DFT results

- orthorhombic barium cerate in Pnma: r²SCAN, quasi-harmonic to first order mean linear thermal expansion coefficient at 300 K from r2SCAN 9.1 ppm/K, mean linear CTE (300–1000 K, r2SCAN) 9.8 ppm/K, Grüneisen γ (300 K, r²SCAN) 1.50, r2SCAN thermal pressure coefficient at 300 K 3.20 MPa/K, r2SCAN lattice thermal expansion coefficient (1/a)(da/dT) at 300 K 5.9 ppm/K, linear thermal expansion coefficient along the b axis at 300 K (r2SCAN) 11.4 ppm/K [measured: linear thermal expansion coefficient 11.2 10⁻⁶/K (perovskite, 298 to 1273 K, reducing conditions, dilatometry), linear thermal expansion coefficient 11.2 10⁻⁶/K (298 to 1000 K)]
- Ta3V3C in Fd-3m: r²SCAN, quasi-harmonic to first order mean linear thermal expansion coefficient at 300 K from r2SCAN 4.7 ppm/K, mean linear CTE (300–1000 K, r2SCAN) 5.2 ppm/K, Grüneisen γ (300 K, r²SCAN) 1.28, r2SCAN thermal pressure coefficient at 300 K 3.29 MPa/K
- Y4Co3Ga16 in P4/mmm: r²SCAN, quasi-harmonic to first order mean linear thermal expansion coefficient at 300 K from r2SCAN 12.8 ppm/K, mean linear CTE (300–1000 K, r2SCAN) 13.4 ppm/K, Grüneisen γ (300 K, r²SCAN) 1.58, r2SCAN thermal pressure coefficient at 300 K 3.63 MPa/K
- cadmium aluminate (CdAl2O4) in R-3: r²SCAN, quasi-harmonic to first order mean linear thermal expansion coefficient at 300 K from r2SCAN 0.3 ppm/K, mean linear CTE (300–1000 K, r2SCAN) 1.7 ppm/K, Grüneisen γ (300 K, r²SCAN) 0.05, r2SCAN thermal pressure coefficient at 300 K 0.12 MPa/K
- LaCoTeO6 in P6_322: r²SCAN, quasi-harmonic to first order mean linear thermal expansion coefficient at 300 K from r2SCAN 4.1 ppm/K, mean linear CTE (300–1000 K, r2SCAN) 5.3 ppm/K, Grüneisen γ (300 K, r²SCAN) 0.79, r2SCAN thermal pressure coefficient at 300 K 1.83 MPa/K
- magnesium orthogermanate (Mg2GeO4) in I-42d: r²SCAN, quasi-harmonic to first order mean linear thermal expansion coefficient at 300 K from r2SCAN 1.3 ppm/K, mean linear CTE (300–1000 K, r2SCAN) 3.0 ppm/K, Grüneisen γ (300 K, r²SCAN) 0.17, r2SCAN thermal pressure coefficient at 300 K 0.40 MPa/K
- LaSbSiO6 in P-6c2: r²SCAN, quasi-harmonic to first order mean linear thermal expansion coefficient at 300 K from r2SCAN 4.1 ppm/K, mean linear CTE (300–1000 K, r2SCAN) 5.4 ppm/K, Grüneisen γ (300 K, r²SCAN) 0.85, r2SCAN thermal pressure coefficient at 300 K 1.94 MPa/K
- lithium carbide (Li2C2) in Immm: r²SCAN+rVV10, quasi-harmonic to first order mean linear thermal expansion coefficient at 300 K from r2SCAN 27.3 ppm/K, Grüneisen γ (300 K, r²SCAN) 1.24, r2SCAN thermal pressure coefficient at 300 K 3.27 MPa/K
- BaLaGaO4 in P2_12_12_1: r²SCAN, quasi-harmonic to first order mean linear thermal expansion coefficient at 300 K from r2SCAN 10.7 ppm/K, mean linear CTE (300–1000 K, r2SCAN) 11.7 ppm/K, Grüneisen γ (300 K, r²SCAN) 1.48, r2SCAN thermal pressure coefficient at 300 K 3.32 MPa/K
- lanthanum tantalate (LaTaO4) in C2/c: r²SCAN, quasi-harmonic to first order mean linear thermal expansion coefficient at 300 K from r2SCAN 10.5 ppm/K, Grüneisen γ (300 K, r²SCAN) 1.73, r2SCAN thermal pressure coefficient at 300 K 4.03 MPa/K, r2SCAN lattice thermal expansion coefficient (1/a)(da/dT) at 300 K -2.4 ppm/K, linear thermal expansion coefficient along the b axis at 300 K (r2SCAN) 15.6 ppm/K, coefficient of linear thermal expansion parallel to c at 300 K from DFT with the r2SCAN functional 15.2 ppm/K [measured: LaTaO4 (layered perovskite): linear thermal expansion coefficient 5.33 10⁻⁶/K (dilatometry)]
- LiMgPdSn-type TiVCrAl: r²SCAN, quasi-harmonic to first order mean linear thermal expansion coefficient at 300 K from r2SCAN 8.8 ppm/K, mean linear CTE (300–1000 K, r2SCAN) 9.5 ppm/K, Grüneisen γ (300 K, r²SCAN) 1.28, r2SCAN thermal pressure coefficient at 300 K 3.13 MPa/K
- Eu2Cu3Ag6In8 in R-3m: r²SCAN, quasi-harmonic to first order mean linear thermal expansion coefficient at 300 K from r2SCAN 21.3 ppm/K, Grüneisen γ (300 K, r²SCAN) 2.34, r2SCAN thermal pressure coefficient at 300 K 4.70 MPa/K
- BaMg2Si2O7 in Pnma: r²SCAN, quasi-harmonic to first order mean linear thermal expansion coefficient at 300 K from r2SCAN 19.7 ppm/K, Grüneisen γ (300 K, r²SCAN) 1.22, r2SCAN thermal pressure coefficient at 300 K 2.59 MPa/K, r2SCAN lattice thermal expansion coefficient (1/a)(da/dT) at 300 K 5.5 ppm/K, linear thermal expansion coefficient along the b axis at 300 K (r2SCAN) 4.4 ppm/K, coefficient of linear thermal expansion parallel to c at 300 K from DFT with the r2SCAN functional 49.3 ppm/K
- ScAg4 in I4/m: r²SCAN, quasi-harmonic to first order mean linear thermal expansion coefficient at 300 K from r2SCAN 16.7 ppm/K, mean linear CTE (300–1000 K, r2SCAN) 17.2 ppm/K, Grüneisen γ (300 K, r²SCAN) 2.21, r2SCAN thermal pressure coefficient at 300 K 5.02 MPa/K
- LiMgMn2GeAs in P4mm: r²SCAN, quasi-harmonic to first order mean linear thermal expansion coefficient at 300 K from r2SCAN 18.8 ppm/K, Grüneisen γ (300 K, r²SCAN) 1.40, r2SCAN thermal pressure coefficient at 300 K 3.10 MPa/K
- calcite-type scandium borate: r²SCAN, quasi-harmonic to first order mean linear thermal expansion coefficient at 300 K from r2SCAN 5.0 ppm/K, mean linear CTE (300–1000 K, r2SCAN) 6.4 ppm/K, Grüneisen γ (300 K, r²SCAN) 0.96, r2SCAN thermal pressure coefficient at 300 K 2.48 MPa/K, r2SCAN lattice thermal expansion coefficient (1/a)(da/dT) at 300 K 2.0 ppm/K, linear thermal expansion coefficient along the b axis at 300 K (r2SCAN) 2.0 ppm/K [measured: linear thermal expansion coefficient 9.72 10⁻⁶/K (calcite type, along c, 298 K), linear thermal expansion coefficient 1.24 10⁻⁶/K (calcite type, in the basal plane, 298 K)]